We ran r2SCAN ΔSCF on the nitrogen-yttrium pair (N_O–Y_Al) in alpha-aluminum(III) oxide in R-3c (charge +1, atom: Al with 5 O at 1.79 to 2.05 Å and 1 N at 1.89 Å, 1.9 Å from the defect) (remark: such values missed their lab check, which had only other elements) and found that its E_B(Al 2p) − E_B(Al 2p, perfect crystal) is 0.38 eV, its initial-state Al 2p binding-energy shift with respect to the pristine crystal is 0.44 eV and its final-state contribution to the Al 2p core-level shift relative to the perfect crystal is -0.06 eV.